crystal & symmetry & case & method & remark & result \\
\hline
rutile titanium(IV) oxide & P4₂/mnm & Mg on the Ti site, charge -1, spin 1/2, about Cs symmetry, nucleus: O with 3 Ti at 1.93 to 2.01 Å, 2.76 Å from the atom with the most spin, mean of 2 alike & hybrid DFT (HSE06) & this charge is never the stable one & ¹⁷O isotropic hyperfine coupling constant -3.12 MHz; ¹⁷O axial hyperfine parameter b with A∥ = a + 2b -3.26 MHz; ¹⁷O quadrupole coupling constant 1.76 MHz; nuclear quadrupole coupling asymmetry η 0.72; Voronoi spin population of the atom 0.017 electrons; integrated s spin density inside the atomic PAW sphere 0.001 electrons \\
hafnium(IV) silicate & I4₁/amd & O-site vacancy paired with interstitial H, charge 0, spin 1/2, about Cs symmetry, nucleus: O with 1 Si at 1.62 Å and 2 Hf at 2.10 to 2.25 Å, 5.74 Å from the atom with the most spin & PBEsol on HSE06 geometries & this charge is never the stable one & ¹⁷O isotropic hyperfine coupling constant -22.6 MHz; ¹⁷O axial hyperfine parameter b with A∥ = a + 2b -1.09 MHz; ¹⁷O quadrupole coupling constant -2.71 MHz; Voronoi spin population of the atom 0.013 electrons \\
monoclinic hafnium(IV) oxide & P2₁/c & Co on the Hf site, charge 0, spin 5/2, about C1 symmetry, nucleus: O with 3 Hf at 2.13 to 2.25 Å and 1 Co at 2.14 Å, 2.14 Å from the atom with the most spin & PBEsol on HSE06 geometries & a lower, rearranged state exists & ¹⁷O isotropic hyperfine coupling constant -8.50 MHz; ¹⁷O axial hyperfine parameter b with A∥ = a + 2b -2.86 MHz; ¹⁷O quadrupole coupling constant -1.62 MHz; Voronoi spin population of the atom 0.122 electrons \\
wurtzite ZnO & P63mc & Cr on Zn's site, charge +2, spin 1, about C3v symmetry, nucleus: O with 4 Zn at 1.94 to 1.99 Å, 3.77 Å from the atom with the most spin, mean of 3 alike & hybrid DFT (HSE06) & - & ¹⁷O isotropic hyperfine coupling constant -0.30 MHz; ¹⁷O axial hyperfine parameter b with A∥ = a + 2b -0.18 MHz; ¹⁷O quadrupole coupling constant 0.37 MHz; nuclear quadrupole coupling asymmetry η 0.65; Voronoi spin population of the atom 0.000 electrons \\